Task: estimate the r²SCAN+U result for Ba2CrOsO6 (space group P-3m1).
Answer: density 7.71 g/cm³ and energy above competing phases -42 meV/atom

Q: What does r2SCAN give for Cs2ZrBiAs (space group C2/m)?
A: The magnetic moment is 0.00 μB per atom.

Q: What does HSE06 give for rhombohedral perovskite potassium niobate?
A: The calculated least direct gap is 4.63 eV.

Task: estimate the r2SCAN result for Rb2NaSbF6 (space group Fm-3m).
Answer: volume 17.5 Å³ per atom

Task: estimate the PBE result for OsBe2 (space group P-62m) (no spin).
Answer: calculated band gap 0.00 eV
As measured, OsBe2 (P63/mmc) has a band gap of 0 eV (a metal, no gap).

Q: What does r²SCAN with spin-orbit coupling give for Cs3TlPoS (space group P-1)?
A: The spin splitting at the valence edge in r2SCAN is 0.000 meV, the Rashba coefficient of the valence edge in r2SCAN is 0.00 eV Å, the spin splitting at the conduction edge in r2SCAN is 0.000 meV, the Rashba coefficient of the conduction edge in r2SCAN is 0.00 eV Å and the valley splitting of the valence edge in r2SCAN is 0.000 meV.

Q: What does r²SCAN+U give for MnFe2O4 (manganese ferrite) (space group Cm)?
A: The magnetic moment is 0.71 μB per atom.
When MnFe2O4 (Fd-3m) is measured, the saturation moment per atom is 0.714 μB (extrapolated to 0 K).

Task: estimate the DD-RSH-CAM with spin-orbit coupling result for Tl2SiCl6 (space group Fm-3m).
Answer: calculated band gap 4.86 eV

Task: estimate the r2SCAN result for BaRh3In2 (space group P6/mmm).
Answer: bulk modulus 105 GPa

Q: What does r2SCAN give for Pr2Mg5Bi5 (space group R-3m)?
A: The density is 6.66 g/cm³ and the states at Fermi level is 0.204 per eV per atom.

Task: estimate the r²SCANh result for perovskite rubidium copper trifluoride (space group I4/mcm).
Answer: band gap by r2SCANh 3.40 eV and excess of the least direct gap over the band gap by r2SCANh 0.10 eV

Q: What does r²SCAN+U give for TlCrCl3 (space group C2/c)?
A: The largest atomic moment is 3.42 μB, the magnetisation is 0.00 T and the lead of parallel spins over the best other order is -30 meV per magnetic atom.

Q: What does r2SCAN give for BaGaSn (space group P-6m2)?
A: The magnetic moment is 0.00 μB per atom.

Q: What does HSE06 give for HfZrI6 (space group P31m)?
A: The formation energy is -1.09 eV per atom.

Task: estimate the r2SCAN result for ScB4 (space group P4/mbm).
Answer: formation energy -0.53 eV per atom

Task: estimate the r²SCAN+rVV10 result for LiBiTe2 (space group R-3m).
Answer: formation energy -0.60 eV per atom

Q: What does PBEsol+Gutzwiller give for SrNi5 (space group P6/mmm)?
A: The mass enhancement by the Gutzwiller approximation is 1.60, the electronic heat capacity coefficient γ by the Gutzwiller approximation, per formula unit is 26.8 mJ/(mol K²) and the root-mean-square local moment along one axis by the Gutzwiller approximation, on the most magnetic site is 1.39 μB.

Task: estimate the PBE result for MgSc2O4 (space group R3m).
Answer: density 3.40 g/cm³, energy above competing phases 103 meV/atom and cohesive energy 6.37 eV/atom

Q: What does r2SCAN give for GdCuAs2 (space group I4/mmm)?
A: The volume is 19.1 Å³ per atom.

Task: estimate the r²SCAN+rVV10 result for RbP2N3Se (space group P2_1).
Answer: volume 17.1 Å³ per atom

Q: What does HSE06 give for LiSbF6 (lithium hexafluoroantimonate) (space group R-3)?
A: The calculated least direct gap is 7.76 eV.

Task: estimate the r²SCAN+D4 result for NOI (nitrosyl iodide) (space group Pmc2_1).
Answer: density 2.46 g/cm³ and energy above competing phases 414 meV/atom

Q: What does DFT (HSE06) give for Fe2ScVO6 (space group R3) (start: HSE06)?
A: The band gap of the HSE06 run from which G0W0 starts is 1.99 eV.

Q: What does r²SCAN+rVV10 give for Rb2PdI5 (space group P4/mmm)?
A: The formation energy is -0.95 eV per atom.